Computed values

PBE0 run on monoclinic hafnium oxide [P21/c], F interstitial next to a H interstitial (remark: F_i–H_i can rearrange into a lower defect; the host may rearrange around F_i(0); F_i can rearrange into a lower defect) finished: complex binding energy (F_i^{0} + H_i^{+} ⇌ (F_i-H_i)^{+}, energy released on pairing) = 0.37 eV